InGaAt6 [#5] | rVV10 | formation energy from the elements: -0.44 eV per atom
cadmium beryllium selenide (CdBeSe2) [#8] | PET-OMAD-S (machine-learned potential) | volume per atom: 21.8 A^3/atom
InScAl3N5 [R3m], +2.4% uniaxial strain along [0001] | PBEsol | frequency of the lowest Γ-point optical mode (negative values denote imaginary frequencies): 69.87 1/cm | average ε∞: 5.876 | directionally averaged long-wavelength refractive index: 2.424
Mg3Cu2ZnSi2 [P3m1] | PBEsol | frequency of the lowest Γ-point optical mode (negative values denote imaginary frequencies): 79.41 1/cm
lead magnesium tin sulfide (PbMgSnS3) [#44] | HSE06 | theoretical smallest direct gap: 1.464 eV | hole effective mass (harmonic mean over directions): 0.312 m_0
Cd2Zn3S2Se3 [#44], biaxially strained by +1.5% in the (001) plane, cell otherwise fixed | RS-DDH | theoretical smallest direct gap: 2.016 eV
Al4PAs2Sb [#160] | PBEsol (remark: without LO-TO splitting) | highest optical phonon frequency at Γ: 422 1/cm
hafnium gallium carbide (Hf5Ga2C3) [#166], pressurized to 8 GPa | r2SCAN | volume per atom: 14.8 A^3/atom
potassium gallium hydride (K2GaH5) [#123] | PET-MAD-S 1.6+D3(BJ) (machine-learned potential) | elastic stiffness coefficient c44: 19.03 GPa | ν_VRH: 0.216 | longitudinal sound velocity vl (polycrystalline): 4.193 km/s | polycrystalline shear wave velocity: 2.523 km/s | elastic Debye temperature θD: 335.8 K
Y3CuAl5 [P-62m] | rSCAN | average DOS within approximately ±0.2 eV of the Fermi level: 0.391 states/eV per atom
thallous hexafluorophosphate [#148], with the lattice vectors of TlAsF6 | HSE06 (remark: doubtful) | theoretical smallest direct gap: 7.634 eV
α-platinic oxide [#164] | rVV10 | frequency of the lowest Γ-point optical mode (negative values denote imaginary frequencies): 483.5 1/cm
sodium tantalum bismuth oxide (Na2TaBiO6) [#146], pressurized to 8 GPa | r2SCAN | ΔV/V: -5.019 %
Nb4Si3GeSe4 [I-42m] | r2SCAN+D3(BJ) (remark: without LO-TO splitting) | highest optical phonon frequency at Γ: 486 1/cm
SiO2 [I-42d] | GAM | average ε∞: 2.191 | directionally averaged long-wavelength refractive index: 1.480 | optical anisotropy Δn (ne − no): 0.003; vs experimental value: SiO2 (amorphous): electronic permittivity 2.13; SiO2 (quartz, P3121): refractive index 1.55 (visible range), size of the birefringence 0.00911 (single crystal, at 589 nm)
PtPbAsO6 [P312] | PBEsol | average DOS within approximately ±0.2 eV of the Fermi level: 0.396 states/eV per atom | Hill shear modulus: 53.55 GPa | Hill Young's modulus EH: 136.1 GPa | elastic stiffness coefficient c11: 255.1 GPa | elastic stiffness coefficient c12: 123.4 GPa | elastic stiffness coefficient c13: 56.37 GPa
IrRu3 [Cmmm] | HSE06 | theoretical band gap: 0.00 eV
strontium rhodium germanide (SrRhGe3) [#107] | HSE06 | theoretical band gap: 0.00 eV
Rh-Cu-Al compound RhCu2Al3 [#123] | PBEsol (remark: without LO-TO splitting) | highest optical phonon frequency at Γ: 351 1/cm
V-Au compound VAu4 [#139], (001)-plane biaxial strain: +3% | HSE03 | volume per atom: 16.9 A^3/atom
zinc tungsten nitride (Zn3WN4) [#121] | HISS | me*: 0.64 m_0
zirconium tin oxide (ZrSnO4) [#19] | N12 | average ε∞: 5.207 | directionally averaged long-wavelength refractive index: 2.282
tungsten digermanide [#139] | SevenNet-0 (machine-learned potential) | volume per atom: 15.5 A^3/atom
Rb2ZrCl6 [R-3] | DSH | theoretical band gap: 6.93 eV